Relaxed structures from a DFT study of these cases:
- C on Si's site with added H near the interface of SiO2 on the polar faces of 4H-SiC
- C on Si's site near the interface of SiO2 on the polar faces of 4H-SiC

They can include metastable forms and reference structures, such as a clean host or a free molecule. Learned potentials proposed many of the starting structures, and made any amorphous part.

A periodic cell (C92H9O63Si119, net moment 1 μB), relaxed in r2SCAN:
283
Lattice="11.0972 0 0 -0.4268 11.089 0 -0.8096 0.6209 25.9901" pbc="T T T"
C 4.06 4.631 0.448
C 4.93 1.634 0.634
C 6.171 6.867 0.639
C 3.168 7.631 0.57
C 7.955 1.044 0.734
C 1.882 2.384 0.745
C 0.974 5.303 0.697
C 8.277 9.029 0.684
C 2.317 10.562 0.738
C 10.848 0.116 0.752
C 10.01 3.058 0.781
C 7.029 3.894 0.756
C 9.188 6.071 0.804
C 0.184 8.292 0.785
C 5.301 9.813 0.761
Si 2.766 5.858 1.104
Si 3.624 2.901 1.209
Si 5.726 5.145 1.23
Si 6.589 2.185 1.338
Si 7.854 7.323 1.327
Si 4.875 8.067 1.27
Si 1.9 8.817 1.315
Si 7.027 10.318 1.256
Si 4.033 11.035 1.346
Si 1.458 0.663 1.365
Si 0.608 3.588 1.368
Si 8.729 4.326 1.379
Si -0.214 6.587 1.417
Si 9.983 9.502 1.362
Si 9.629 1.369 1.487
C 3.617 2.887 3.146
C 5.585 5.246 3.13
C 2.934 5.894 3.064
C 1.469 0.669 3.247
C 6.572 2.191 3.227
C 0.638 3.642 3.249
C 4.447 6.337 3.207
C 7.887 7.321 3.216
C 4.832 7.876 3.153
C 1.906 8.804 3.212
C 10 9.522 3.246
C 7.004 10.292 3.181
C 4.042 10.993 3.229
C 9.595 1.395 3.323
C 8.696 4.377 3.253
C -0.174 6.567 3.273
Si 3.189 1.16 3.847
Si 5.272 3.449 3.829
Si 2.392 4.16 3.807
Si 7.374 5.629 3.841
Si 1.568 7.068 3.837
Si 6.557 8.513 3.822
Si 3.614 9.233 3.85
Si 6.159 0.437 3.851
Si 0.219 1.909 3.909
Si 8.285 2.646 3.881
Si 10.438 4.857 3.881
Si 9.602 7.801 3.876
Si 0.621 10.025 3.869
Si 8.715 10.743 3.889
H 4.433 6.351 4.87
C 6.169 0.423 5.745
C 5.31 3.4 5.74
C 2.352 4.139 5.731
C 7.427 5.6 5.742
C 1.508 7.069 5.744
C 6.58 8.56 5.731
C 3.188 1.174 5.752
C 0.204 1.902 5.785
C 8.295 2.636 5.763
C 10.44 4.853 5.761
C 9.587 7.806 5.761
C 3.616 9.292 5.755
C 0.626 10.028 5.767
C 8.723 10.755 5.771
C 4.459 6.349 5.967
Si 1.484 0.67 6.398
Si 9.579 1.399 6.379
Si 6.583 2.146 6.371
Si 3.614 2.899 6.384
Si 0.643 3.635 6.374
Si 8.723 4.367 6.367
Si 5.741 5.105 6.421
Si 2.75 5.842 6.443
Si -0.211 6.579 6.366
Si 7.862 7.328 6.361
Si 4.891 8.085 6.433
Si 1.913 8.795 6.389
Si 10.012 9.532 6.394
Si 7.013 10.279 6.387
Si 4.039 11.024 6.383
C 8.73 4.361 8.249
C -0.212 6.584 8.248
C 7.862 7.336 8.241
C 1.48 0.674 8.29
C 9.578 1.395 8.254
C 6.582 2.132 8.26
C 3.614 2.891 8.288
C 0.645 3.633 8.258
C 5.74 5.104 8.292
C 2.745 5.841 8.327
C 4.892 8.084 8.314
C 1.909 8.799 8.283
C 10.012 9.538 8.28
C 7.014 10.283 8.285
C 4.036 11.024 8.287
Si 9.162 6.118 8.833
Si 7.875 0.921 8.916
Si 4.883 1.656 8.942
Si 1.91 2.405 8.927
Si 10.04 3.111 8.852
Si 7 3.855 8.863
Si 4.034 4.609 8.942
Si 1.044 5.347 8.935
Si 6.168 6.836 8.914
Si 3.188 7.572 8.941
Si 0.198 8.304 8.906
Si 8.297 9.05 8.907
Si 5.312 9.797 8.945
Si 2.333 10.527 8.919
Si -0.663 11.27 8.909
C 10.051 3.098 10.717
C 6.99 3.846 10.711
C 9.161 6.123 10.685
C 7.879 0.925 10.831
C 1.907 2.413 10.837
C 4.038 4.612 10.846
C 1.045 5.345 10.841
C 6.168 6.833 10.809
C 3.192 7.573 10.844
C 0.193 8.298 10.8
C 8.295 9.049 10.805
C 5.311 9.794 10.846
C 2.327 10.528 10.81
C -0.667 11.277 10.804
C 4.881 1.655 10.875
Si 8.735 4.357 11.121
Si 1.472 0.679 11.419
Si 5.774 5.094 11.411
Si -0.26 6.565 11.415
Si 7.883 7.303 11.407
Si 1.895 8.804 11.434
Si 10.013 9.547 11.408
Si 9.587 1.429 11.46
Si 6.607 2.164 11.467
Si 3.601 2.903 11.514
Si 0.602 3.623 11.471
Si 2.762 5.847 11.474
Si 4.902 8.066 11.483
Si 7.022 10.284 11.456
Si 4.021 11.004 11.493
C 8.742 4.344 12.845
C 1.476 0.681 13.278
C 5.816 5.083 13.292
C -0.286 6.539 13.319
C 7.902 7.275 13.305
C 1.876 8.801 13.309
C 10.015 9.563 13.279
C 7.022 10.283 13.344
C 9.584 1.456 13.442
C 6.619 2.177 13.402
C 0.564 3.628 13.424
C 2.782 5.862 13.379
C 4.918 8.059 13.426
C 4.017 10.984 13.414
C 3.582 2.922 13.476
Si 7.638 5.441 13.821
Si 8.356 2.882 13.901
Si 10.197 4.797 13.874
Si 4.553 6.301 13.944
Si 1.419 7.077 13.916
Si 9.596 7.821 13.87
Si 0.616 10.05 13.902
Si 8.729 10.782 13.947
Si 6.167 0.429 13.979
Si 3.162 1.15 13.977
Si 0.225 1.877 14.007
Si 5.347 3.413 13.982
Si 6.662 8.531 13.983
Si 3.554 9.22 14.049
Si 2.246 4.196 14.057
C 8.72 4.409 15.17
H 1.258 7.153 15.362
O 9.539 7.957 15.501
O 0.668 10.217 15.549
O 6.048 0.425 15.595
O 2.956 1.031 15.61
O 5.504 3.622 15.616
O 4.785 6.164 15.575
O 6.987 8.572 15.618
O 8.734 10.529 15.581
O 0.427 1.665 15.67
O 1.991 4.478 15.673
O 3.32 8.944 15.666
Si 1.53 0.55 16.238
Si 8.486 9.018 16.151
H 8.698 4.449 16.256
Si 5.178 4.912 16.541
H 10.393 1.749 17.099
Si 2.39 5.129 17.111
O 2.432 6.746 17.112
Si 3.072 8.242 17.124
Si 6.215 0.744 17.155
O 7.44 1.783 17.313
O 3.871 4.568 17.43
O 6.269 5.278 17.671
O 8.749 8.968 17.72
O 4.878 1.451 17.756
O 4.537 8.171 17.792
O 1.223 11.508 17.838
O 6.076 10.403 17.878
O 10.005 1.525 17.958
O 2.086 9.105 18.077
O 1.482 4.568 18.327
Si 8.596 2.153 18.382
O 8.715 3.775 18.512
Si 5.57 9.062 18.642
O 8.942 6.482 18.698
Si 8.382 7.987 18.946
Si 1.47 10.325 18.947
O 6.771 8.061 19.054
Si 4.548 2.209 19.154
O 2.983 2.59 19.279
Si 5.877 5.034 19.267
O 5.48 3.479 19.426
Si 8.696 5.075 19.481
Si 1.869 3.689 19.648
O 0.049 10.016 19.64
H 4.828 5.931 19.744
O 8.142 1.455 19.773
O 4.836 9.546 19.983
O 7.226 5.225 20.144
O 0.516 2.982 20.195
O 2.49 10.664 20.182
O 4.957 1.156 20.302
O 9.037 8.583 20.284
O 9.8 4.866 20.635
Si 4.045 10.757 20.678
Si 10.08 9.696 20.811
O 2.423 4.646 20.863
Si 8.655 1.168 21.272
Si -0.526 3.597 21.289
O 9.241 10.99 21.301
O 9.507 2.477 21.726
O 1.035 6.697 21.726
O -0.234 9.036 22.066
O 7.339 0.928 22.205
Si 1.639 5.249 22.154
O 4.514 10.654 22.227
O 0.402 4.219 22.488
Si 0.187 7.64 22.733
Si 5.616 11.516 23.063
O 9.956 6.803 23.184
O 2.533 5.515 23.476
O 5.214 1.562 23.827
O 1.148 7.917 24.012
O 8.817 4.47 24.095
O 4.123 3.699 24.192
O 3.944 8.198 24.224
O 6.693 8.254 24.232
O 9.761 2.047 24.313
O 5.082 5.998 24.261
O 2.38 10.13 24.297
O 8.71 10.388 24.318
O 6.159 10.655 24.305
O -0.005 11.253 24.319
O 2.615 1.598 24.356
Si 9.585 5.884 24.455
Si 3.685 5.176 24.564
Si 4.073 2.209 24.738
Si 2.445 8.573 24.719
Si 5.332 7.522 24.766
Si 7.322 9.673 24.818
Si 1.496 11.329 24.885
Si 9.629 11.639 24.877
Si 8.79 3.132 25.043
O 7.441 2.145 25.323
O -0.095 5.661 25.258
O 8.556 6.779 25.346
H 0.987 3.016 25.64
H 6.256 4.497 25.651
H -0.65 8.867 25.679
H 4.46 10.448 25.658

A periodic cell (C92H9O63Si119, charge +1), relaxed in r2SCAN:
283
Lattice="11.0972 0 0 -0.4268 11.089 0 -0.8096 0.6209 25.9901" pbc="T T T"
C 4.052 4.646 0.498
C 4.926 1.671 0.643
C 3.183 7.646 0.637
C 7.958 1.095 0.728
C 6.149 6.888 0.718
C 8.273 9.053 0.7
C 5.314 9.89 0.718
C 10.844 0.132 0.764
C 1.873 2.399 0.76
C 10.004 3.09 0.796
C 0.996 5.33 0.78
C 9.195 6.095 0.828
C 0.188 8.308 0.803
C 2.316 10.58 0.758
C 6.994 3.953 0.855
Si 3.612 2.91 1.225
Si 2.813 5.871 1.204
Si 7.042 10.37 1.241
Si 5.665 5.182 1.342
Si 7.855 7.343 1.347
Si 4.898 8.172 1.268
Si 1.9 8.835 1.338
Si 4.032 11.081 1.345
Si 1.451 0.673 1.376
Si 6.582 2.213 1.351
Si 0.601 3.602 1.387
Si 8.724 4.356 1.407
Si 9.983 9.516 1.371
Si 9.632 1.396 1.49
Si -0.211 6.609 1.45
C 4.95 8.324 3.117
C 6.586 2.189 3.239
C 3.597 2.892 3.165
C 7.875 7.33 3.231
C 1.925 8.803 3.228
C 7.061 10.376 3.168
C 4.032 11.087 3.226
C 1.459 0.668 3.259
C 9.603 1.42 3.327
C 0.613 3.631 3.268
C 8.693 4.395 3.28
C 5.52 5.203 3.31
C 2.964 5.835 3.273
C -0.162 6.574 3.302
C 10.001 9.526 3.255
H 4.725 7.319 3.462
Si 6.64 8.646 3.807
Si 3.606 9.376 3.84
Si 6.17 0.453 3.857
Si 3.168 1.179 3.855
Si 0.208 1.9 3.927
Si 8.293 2.655 3.899
Si 5.265 3.345 3.88
Si 2.332 4.075 3.869
Si 10.433 4.862 3.906
Si 7.382 5.634 3.897
Si 1.563 7.077 3.902
Si 9.603 7.805 3.891
Si 0.618 10.021 3.88
Si 8.741 10.779 3.892
C 4.322 5.848 3.997
C 4.411 6.189 5.504
C 6.166 0.4 5.746
C 6.587 8.548 5.703
C 3.601 9.283 5.73
C 3.176 1.151 5.757
C 0.189 1.881 5.797
C 8.289 2.624 5.774
C 5.302 3.336 5.756
C 2.318 4.081 5.753
C 10.436 4.841 5.778
C 7.435 5.589 5.764
C 1.488 7.066 5.771
C 9.581 7.797 5.769
C 0.617 10.016 5.772
C 8.717 10.744 5.771
Si 5.734 5.064 6.346
Si 4.876 8.033 6.28
Si 1.472 0.653 6.41
Si 9.568 1.381 6.394
Si 6.586 2.109 6.39
Si 3.6 2.86 6.413
Si 0.616 3.604 6.4
Si 8.724 4.349 6.385
Si 2.728 5.806 6.369
Si -0.228 6.57 6.386
Si 7.862 7.322 6.368
Si 1.902 8.792 6.398
Si 10.005 9.523 6.402
Si 7.009 10.263 6.392
Si 4.035 11.007 6.389
C 5.707 5.096 8.221
C 7.856 7.321 8.235
C 4.872 8.013 8.195
C 1.471 0.655 8.294
C 9.567 1.376 8.261
C 6.574 2.107 8.263
C 3.604 2.862 8.296
C 0.632 3.611 8.267
C 8.722 4.345 8.253
C 2.761 5.821 8.259
C -0.22 6.57 8.252
C 1.902 8.785 8.278
C 10.004 9.523 8.281
C 7.007 10.26 8.277
C 4.027 10.999 8.278
Si 6.984 3.841 8.837
Si 9.154 6.101 8.836
Si 7.866 0.899 8.924
Si 4.877 1.629 8.949
Si 1.898 2.383 8.938
Si 10.027 3.09 8.865
Si 4.024 4.587 8.921
Si 1.044 5.33 8.914
Si 6.156 6.811 8.876
Si 3.18 7.546 8.904
Si 0.191 8.29 8.909
Si 8.291 9.032 8.909
Si 5.299 9.754 8.897
Si 2.324 10.508 8.922
Si -0.673 11.252 8.917
C 10.041 3.081 10.719
C 6.973 3.836 10.685
C 9.153 6.106 10.68
C 7.869 0.906 10.828
C 1.898 2.395 10.836
C 4.029 4.594 10.822
C 1.046 5.33 10.819
C 6.156 6.815 10.772
C 3.187 7.551 10.809
C 0.186 8.283 10.794
C 8.289 9.031 10.798
C 5.3 9.758 10.806
C 2.319 10.51 10.804
C -0.677 11.261 10.804
C 4.872 1.632 10.869
Si 8.722 4.342 11.113
Si 1.464 0.66 11.42
Si 5.762 5.08 11.395
Si -0.265 6.549 11.407
Si 7.872 7.285 11.395
Si 1.89 8.784 11.424
Si 10.006 9.529 11.408
Si 7.01 10.261 11.443
Si 9.578 1.411 11.466
Si 6.597 2.149 11.458
Si 3.593 2.885 11.508
Si 0.595 3.608 11.468
Si 2.757 5.83 11.46
Si 4.893 8.042 11.464
Si 4.015 10.978 11.481
C 8.728 4.325 12.835
C 1.469 0.663 13.272
C 5.806 5.068 13.272
C -0.294 6.521 13.306
C 7.89 7.257 13.289
C 1.871 8.782 13.297
C 10.008 9.545 13.274
C 7.01 10.265 13.329
C 9.576 1.439 13.438
C 6.611 2.163 13.387
C 0.556 3.613 13.416
C 2.775 5.846 13.362
C 4.911 8.04 13.404
C 4.014 10.964 13.4
C 3.575 2.907 13.466
Si 7.626 5.425 13.81
Si 8.346 2.866 13.895
Si 10.185 4.78 13.864
Si 4.546 6.286 13.93
Si 1.413 7.059 13.907
Si 9.586 7.802 13.86
Si 0.611 10.031 13.897
Si 8.719 10.764 13.939
Si 6.161 0.414 13.972
Si 3.158 1.132 13.967
Si 0.219 1.86 14.003
Si 5.34 3.4 13.971
Si 6.652 8.513 13.973
Si 3.549 9.201 14.04
Si 2.239 4.183 14.053
C 8.708 4.396 15.16
H 1.254 7.134 15.353
O 9.525 7.936 15.49
O 0.666 10.201 15.543
O 6.051 0.425 15.587
O 2.957 1.012 15.597
O 5.505 3.615 15.6
O 4.786 6.153 15.558
O 6.977 8.555 15.604
O 8.722 10.511 15.569
O 0.428 1.65 15.661
O 1.987 4.472 15.667
O 3.323 8.929 15.655
Si 8.475 9.001 16.144
Si 1.531 0.535 16.231
H 8.688 4.437 16.245
Si 5.181 4.904 16.53
H 10.402 1.749 17.101
Si 2.393 5.123 17.107
O 2.439 6.74 17.1
Si 3.076 8.236 17.121
Si 6.218 0.742 17.151
O 7.445 1.781 17.313
O 3.874 4.557 17.415
O 4.88 1.45 17.748
O 6.273 5.276 17.655
O 8.749 8.961 17.71
O 4.54 8.172 17.791
O 1.227 11.503 17.83
O 6.077 10.4 17.871
O 10.011 1.525 17.957
O 2.087 9.1 18.07
O 1.493 4.571 18.333
Si 8.603 2.158 18.379
O 8.726 3.78 18.505
Si 5.576 9.06 18.642
O 8.954 6.486 18.7
Si 8.389 7.988 18.947
Si 1.477 10.323 18.943
Si 4.556 2.212 19.147
O 6.777 8.061 19.054
O 2.992 2.595 19.288
Si 5.884 5.036 19.254
O 5.49 3.48 19.414
Si 8.704 5.078 19.478
O 0.058 10.023 19.644
Si 1.882 3.696 19.657
H 4.833 5.931 19.727
O 8.155 1.471 19.777
O 4.85 9.546 19.988
O 7.231 5.228 20.134
O 0.53 2.993 20.21
O 2.501 10.664 20.174
O 4.971 1.158 20.294
O 9.047 8.591 20.283
O 9.802 4.87 20.64
Si 4.055 10.761 20.67
Si 10.086 9.705 20.812
O 2.436 4.655 20.876
Si 8.667 1.181 21.275
Si -0.516 3.609 21.297
O 9.244 10.995 21.311
O 9.524 2.483 21.744
O 1.067 6.721 21.743
O -0.224 9.051 22.075
O 7.346 0.951 22.209
Si 1.653 5.263 22.162
O 4.515 10.67 22.227
O 0.409 4.242 22.498
Si 0.215 7.664 22.743
Si 5.622 11.53 23.054
O 10.002 6.819 23.221
O 2.536 5.528 23.501
O 5.219 1.563 23.848
O 1.162 7.936 24.039
O 8.876 4.504 24.117
O 4.125 3.718 24.22
O 9.752 2.057 24.336
O 5.088 6.002 24.323
O 3.951 8.203 24.285
O 6.695 8.244 24.306
O 2.394 10.136 24.348
O 8.721 10.387 24.34
O 6.176 10.657 24.289
O 0 11.267 24.334
O 2.619 1.609 24.375
Si 9.646 5.91 24.496
Si 3.681 5.192 24.591
Si 4.078 2.223 24.744
Si 5.33 7.522 24.829
Si 2.449 8.578 24.763
Si 7.326 9.682 24.831
Si 1.499 11.341 24.901
Si 9.632 11.648 24.886
Si 8.797 3.165 25.049
O 7.418 2.224 25.327
O -0.033 5.707 25.326
O 8.603 6.799 25.378
H 4.482 10.573 25.619
H 0.979 3.03 25.655
H 6.177 4.612 25.749
H -0.644 8.871 25.698

A periodic cell (C92H9O63Si119, charge +1), relaxed in r2SCAN:
283
Lattice="11.0972 0 0 -0.4268 11.089 0 -0.8096 0.6209 25.9901" pbc="T T T"
C 4.085 4.614 0.516
C 4.948 1.6 0.648
C 3.171 7.612 0.625
C 7.99 0.989 0.73
C 7.094 3.823 0.704
C 6.164 6.826 0.717
C 8.286 8.995 0.699
C 10.869 0.084 0.757
C 1.91 2.364 0.757
C 10.059 3.016 0.792
C 1.013 5.291 0.782
C 9.208 6.038 0.816
C 0.191 8.268 0.802
C 2.328 10.542 0.758
C 5.304 9.742 0.854
Si 3.646 2.876 1.229
Si 5.809 5.054 1.222
Si 2.82 5.866 1.209
Si 6.628 2.126 1.319
Si 7.867 7.292 1.345
Si 1.893 8.809 1.336
Si 7.043 10.269 1.282
Si 1.471 0.646 1.371
Si 0.643 3.562 1.394
Si 8.779 4.277 1.367
Si -0.207 6.569 1.442
Si 4.85 7.999 1.382
Si 9.989 9.478 1.37
Si 4.042 11.01 1.362
Si 9.656 1.331 1.492
C 5.923 4.917 3.084
C 6.632 2.08 3.213
C 3.645 2.899 3.159
C 8.8 4.315 3.245
C 7.874 7.284 3.229
C 1.883 8.819 3.233
C 7.013 10.237 3.205
C 4.039 11.014 3.243
C 1.475 0.668 3.255
C 9.622 1.36 3.328
C 0.688 3.631 3.273
C 2.932 5.966 3.277
C -0.201 6.56 3.294
C 4.752 7.883 3.328
C 9.995 9.506 3.255
H 5.189 5.636 3.434
Si 5.358 3.307 3.811
Si 7.512 5.541 3.824
Si 6.182 0.386 3.861
Si 3.183 1.176 3.861
Si 0.232 1.899 3.922
Si 8.323 2.602 3.879
Si 2.41 4.151 3.872
Si 10.482 4.828 3.894
Si 1.47 7.124 3.9
Si 9.58 7.797 3.894
Si 6.564 8.495 3.878
Si 3.548 9.327 3.9
Si 0.598 10.039 3.882
Si 8.718 10.722 3.903
C 4.085 6.69 4.008
C 4.34 6.446 5.506
C 5.301 3.385 5.709
C 7.428 5.6 5.712
C 6.16 0.419 5.751
C 3.173 1.185 5.758
C 0.194 1.903 5.793
C 8.292 2.63 5.759
C 2.337 4.128 5.757
C 10.434 4.853 5.769
C 1.453 7.098 5.768
C 9.566 7.811 5.77
C 6.579 8.565 5.752
C 3.578 9.335 5.771
C 0.605 10.04 5.775
C 8.713 10.754 5.78
Si 5.704 5.127 6.269
Si 1.47 0.677 6.412
Si 9.572 1.397 6.388
Si 6.582 2.143 6.373
Si 3.608 2.897 6.394
Si 0.625 3.629 6.393
Si 8.715 4.358 6.368
Si 2.715 5.855 6.37
Si -0.247 6.584 6.387
Si 7.853 7.326 6.369
Si 4.865 8.108 6.357
Si 1.882 8.818 6.417
Si 9.996 9.536 6.408
Si 7.008 10.286 6.404
Si 4.025 11.05 6.402
C 6.565 2.14 8.249
C 8.713 4.37 8.238
C 5.685 5.146 8.172
C 7.847 7.339 8.235
C 4.862 8.069 8.243
C 1.465 0.682 8.295
C 9.564 1.401 8.256
C 3.602 2.896 8.283
C 0.629 3.639 8.262
C 2.75 5.862 8.259
C -0.232 6.593 8.253
C 1.888 8.813 8.291
C 9.996 9.545 8.286
C 6.999 10.29 8.287
C 4.019 11.035 8.289
Si 6.968 3.879 8.81
Si 9.144 6.123 8.835
Si 7.86 0.932 8.92
Si 4.87 1.665 8.947
Si 1.896 2.412 8.932
Si 10.021 3.116 8.856
Si 4.015 4.623 8.906
Si 1.036 5.358 8.912
Si 6.144 6.845 8.876
Si 3.169 7.581 8.921
Si 0.178 8.312 8.916
Si 8.281 9.056 8.911
Si 5.293 9.797 8.921
Si 2.316 10.539 8.929
Si -0.679 11.277 8.918
C 10.033 3.108 10.712
C 6.96 3.87 10.665
C 9.145 6.131 10.678
C 7.861 0.937 10.825
C 1.892 2.422 10.832
C 4.022 4.624 10.812
C 1.038 5.356 10.817
C 6.147 6.841 10.772
C 3.176 7.58 10.82
C 0.176 8.308 10.799
C 8.279 9.057 10.8
C 5.292 9.793 10.822
C 2.311 10.537 10.81
C -0.684 11.287 10.804
C 4.864 1.663 10.867
Si 8.71 4.367 11.105
Si 1.455 0.688 11.422
Si 5.752 5.108 11.39
Si -0.274 6.573 11.407
Si 7.863 7.31 11.394
Si 1.88 8.812 11.431
Si 9.996 9.555 11.41
Si 7.003 10.292 11.447
Si 9.57 1.439 11.463
Si 6.588 2.181 11.451
Si 3.585 2.915 11.504
Si 0.587 3.634 11.464
Si 2.749 5.856 11.46
Si 4.885 8.071 11.469
Si 4.006 11.01 11.488
C 8.715 4.348 12.828
C 1.46 0.689 13.274
C 5.796 5.092 13.268
C -0.303 6.544 13.305
C 7.881 7.282 13.288
C 1.862 8.807 13.302
C 10 9.57 13.275
C 7.004 10.292 13.332
C 9.567 1.464 13.438
C 6.602 2.19 13.381
C 0.547 3.638 13.414
C 2.767 5.87 13.363
C 4.903 8.065 13.407
C 4.005 10.992 13.406
C 3.566 2.933 13.463
Si 7.616 5.449 13.805
Si 8.336 2.891 13.891
Si 10.174 4.803 13.858
Si 4.538 6.309 13.931
Si 1.403 7.083 13.908
Si 9.577 7.826 13.859
Si 0.602 10.057 13.9
Si 8.712 10.789 13.943
Si 6.153 0.441 13.972
Si 3.148 1.159 13.971
Si 0.209 1.885 14.006
Si 5.331 3.425 13.967
Si 6.645 8.538 13.973
Si 3.541 9.226 14.043
Si 2.229 4.207 14.052
C 8.698 4.42 15.154
H 1.243 7.154 15.354
O 9.518 7.957 15.488
O 0.658 10.226 15.544
O 6.047 0.454 15.586
O 2.945 1.042 15.601
O 5.498 3.635 15.597
O 4.78 6.173 15.558
O 6.971 8.576 15.604
O 8.716 10.532 15.573
O 0.416 1.673 15.665
O 1.976 4.49 15.666
O 3.317 8.948 15.658
Si 8.469 9.02 16.145
Si 1.52 0.559 16.235
H 8.68 4.462 16.24
Si 5.173 4.922 16.53
H 10.388 1.756 17.119
Si 2.384 5.139 17.108
O 2.428 6.755 17.1
Si 3.068 8.251 17.122
Si 6.211 0.752 17.153
O 7.435 1.791 17.327
O 3.866 4.573 17.413
O 6.265 5.29 17.657
O 8.743 8.968 17.71
O 1.642 0.428 17.835
O 4.871 1.451 17.756
O 4.53 8.181 17.794
O 6.072 10.404 17.86
O 9.999 1.523 17.973
O 2.08 9.116 18.069
O 1.487 4.583 18.335
Si 8.591 2.158 18.398
O 8.717 3.78 18.523
Si 5.57 9.07 18.64
O 8.945 6.49 18.705
Si 8.381 7.994 18.946
Si 1.472 10.336 18.945
O 6.769 8.067 19.05
Si 4.547 2.22 19.152
O 2.982 2.599 19.281
Si 5.874 5.047 19.255
O 5.478 3.491 19.411
Si 8.694 5.084 19.488
Si 1.873 3.7 19.655
H 4.823 5.942 19.727
O 0.057 10.025 19.651
O 8.142 1.461 19.792
O 4.851 9.566 19.986
O 7.219 5.238 20.138
O 0.517 3.001 20.206
O 2.499 10.677 20.174
O 4.963 1.176 20.308
O 9.035 8.601 20.281
O 9.792 4.878 20.652
Si 4.052 10.774 20.675
Si 10.084 9.702 20.816
O 2.436 4.647 20.879
Si 8.664 1.173 21.287
Si -0.526 3.611 21.299
O 9.256 10.999 21.321
O 9.511 2.487 21.743
O 1.076 6.713 21.746
O -0.236 9.03 22.074
O 7.356 0.919 22.235
Si 1.655 5.253 22.167
O 4.509 10.673 22.232
O 0.406 4.235 22.499
Si 0.213 7.648 22.745
Si 5.623 11.506 23.076
O 10.011 6.783 23.221
O 2.536 5.514 23.508
O 5.243 1.559 23.863
O 1.16 7.937 24.038
O 8.905 4.446 24.132
O 4.098 3.685 24.237
O 9.838 2.014 24.314
O 5.089 5.967 24.331
O 3.953 8.163 24.275
O 6.699 8.21 24.299
O 8.707 10.362 24.332
O 6.143 10.612 24.314
O 0.017 11.172 24.338
O 2.618 1.573 24.369
O 2.441 10.116 24.357
Si 9.66 5.867 24.493
Si 3.676 5.166 24.6
Si 4.076 2.185 24.751
Si 5.332 7.494 24.827
Si 2.461 8.553 24.758
Si 7.32 9.651 24.833
Si 1.514 11.3 24.901
Si 9.653 11.596 24.877
Si 8.862 3.088 25.048
O 7.528 2.066 25.324
O -0.018 5.687 25.325
O 8.606 6.756 25.365
H 6.35 4.394 25.603
H 1.012 3.003 25.653
H -0.64 8.838 25.697
H 4.45 10.312 25.75
